Within PET-MAD (a learned potential), the W Σ5(310) GB with interstitial P (site 1) and Si substituting for W at the large-volume site in the 2× supercell is found to have a segregation energy per point defect of -1.86 eV and an excess volume of 0.990 angstrom.

Within LDA (VASP, on a learned potential's structure, mesh ang: 40), a Σ = 3 (112) boundary in molybdenum with the atom at its spacious site removed (2-fold cell) is found to have a segregation energy per point defect of -0.3 eV.